* tetragonal Zr₄Cu₃ [I4/mmm]: DFT (r2SCAN) CIELAB lightness L* 81, color coordinate a* -2, b* coordinate in CIELAB colour space 0.00, C* (CIELAB color) 2
* B2 NiGa [Pm-3m]: DFT (r2SCAN) CIELAB lightness L* 72, color coordinate a* -7, b* coordinate in CIELAB colour space -2, C* (CIELAB color) 7
* Ca2Cu4ZnGa3 [P-4m2]: DFT (r2SCAN) CIELAB lightness L* 88, color coordinate a* -3, b* coordinate in CIELAB colour space 5, C* (CIELAB color) 5
* trigonal La₂Pt₆Al [P3̄m1]: DFT (r2SCAN) CIELAB lightness L* 79, color coordinate a* -2, b* coordinate in CIELAB colour space 1, C* (CIELAB color) 2
* hexagonal Ba₄Ir₂CuZn [P6̄m2]: r2SCAN+rVV10 CIELAB lightness L* 71, color coordinate a* -2, b* coordinate in CIELAB colour space -5, C* (CIELAB color) 5
* Fe2CoAuN [P4/mmm]: DFT (r2SCAN) CIELAB lightness L* 74, color coordinate a* 2, b* coordinate in CIELAB colour space 1, C* (CIELAB color) 2
* tetragonal ScPd₆Au₂ [P4₂/mnm]: DFT (r2SCAN) CIELAB lightness L* 78, color coordinate a* 2, b* coordinate in CIELAB colour space 3, C* (CIELAB color) 3
* tetragonal SrSnS₂F [P4/nmm]: DFT (r2SCAN) CIELAB lightness L* 51, color coordinate a* 15, b* coordinate in CIELAB colour space -4, C* (CIELAB color) 15
* tetragonal Ti₂TaZn [P4/mmm]: DFT (r2SCAN) CIELAB lightness L* 78, color coordinate a* -1, b* coordinate in CIELAB colour space 0.00, C* (CIELAB color) 1
* tetragonal In₃Ga₅ [P4/mmm]: DFT (r2SCAN) CIELAB lightness L* 97, color coordinate a* 0.00, b* coordinate in CIELAB colour space 1, C* (CIELAB color) 1
* tetragonal Ca₂Pt₄Si₃Sb [P4̄m2]: DFT (r2SCAN) CIELAB lightness L* 80, color coordinate a* 4, b* coordinate in CIELAB colour space 5, C* (CIELAB color) 7
* tetragonal Ca₂Pt₄CuP₃ [P4̄m2]: DFT (r2SCAN) CIELAB lightness L* 73, color coordinate a* 0.00, b* coordinate in CIELAB colour space 1, C* (CIELAB color) 1
* Sc2Ir5B4 [Fmmm]: DFT (r2SCAN) CIELAB lightness L* 77, color coordinate a* 1, b* coordinate in CIELAB colour space 3, C* (CIELAB color) 3
* orthorhombic AgInGa [Pmmm]: DFT (r2SCAN) CIELAB lightness L* 89, color coordinate a* -2, b* coordinate in CIELAB colour space -1, C* (CIELAB color) 2
* Y2PdPtAl4 [Amm2]: DFT (r2SCAN) CIELAB lightness L* 79, color coordinate a* 1, b* coordinate in CIELAB colour space 3, C* (CIELAB color) 3
* hexagonal Mg₃AuGa₃Ge₂ [P6̄2m]: DFT (r2SCAN) CIELAB lightness L* 83, color coordinate a* 4, b* coordinate in CIELAB colour space -3, C* (CIELAB color) 5
* rhombohedral LaPd₄Ga₂Al [R3̄m]: DFT (r2SCAN) CIELAB lightness L* 80, color coordinate a* 5, b* coordinate in CIELAB colour space 16, C* (CIELAB color) 17
* hexagonal Ca₂Mg₆Zn₃ [P6̄2m]: DFT (r2SCAN) CIELAB lightness L* 90, color coordinate a* 6, b* coordinate in CIELAB colour space 8, C* (CIELAB color) 10
* La6Ge3TeS2 [C2/m]: r2SCAN+rVV10 CIELAB lightness L* 62, color coordinate a* 2, b* coordinate in CIELAB colour space -4, C* (CIELAB color) 5
* tetragonal Zr₃C₂N [I4/mmm]: DFT (r2SCAN) CIELAB lightness L* 63, color coordinate a* 0.00, b* coordinate in CIELAB colour space -5, C* (CIELAB color) 5
* Mg3Pt12Ga [P4/mmm]: DFT (r2SCAN) CIELAB lightness L* 84, color coordinate a* -4, b* coordinate in CIELAB colour space 0.00, C* (CIELAB color) 4
* tetragonal ScMgRh₄Al₂ [P4/mmm]: DFT (r2SCAN) CIELAB lightness L* 79, color coordinate a* -4, b* coordinate in CIELAB colour space 15, C* (CIELAB color) 16
* tetragonal Ti₂NbIr [P4₂/mmc]: DFT (r2SCAN) CIELAB lightness L* 84, color coordinate a* -2, b* coordinate in CIELAB colour space 5, C* (CIELAB color) 5
* tetragonal Pt₆ZnBi [P4/mmm]: DFT (r2SCAN) CIELAB lightness L* 83, color coordinate a* 1, b* coordinate in CIELAB colour space -2, C* (CIELAB color) 3